PBEsol on HSE06 geometries run on monoclinic hafnium oxide (space group P21/c), pair made of substitutional tin on the hafnium site and an oxygen interstitial (Sn_Hf–O_i), charge +1, spin 1/2, about C1 symmetry, nucleus: Hf with 8 O at 2.09 to 2.27 Å, 2.16 Å from the atom with the most spin (remark: the isotropic part lacks core polarization) finished: isotropic ¹⁷⁷Hf hyperfine coupling a = -12.5 MHz, axial ¹⁷⁷Hf hyperfine coupling b (A∥ = a + 2b) = -0.35 MHz